DFT results

Task: estimate the PET-MAD-S 1.6 (machine-learned potential) result for MgZrIrAl in F4̄3m.
Answer: ΔH_f -0.62 eV atom⁻¹

Q: What does r²SCAN give for LuBiO4 in P2/c (remark: doubtful: it includes the strain energy of another functional's geometry)?
A: The ΔH_f is -2.21 eV atom⁻¹.

Q: What does rev-vdW-DF2 give for an ultrathin sheet of Hf₂Sn₃S₉Se in Cm (1-layer)?
A: The ΔH_f is -0.87 eV atom⁻¹.

Q: What does HSE give for MgY₂CoC in P4/mmm?
A: The ΔH_f is -0.12 eV atom⁻¹.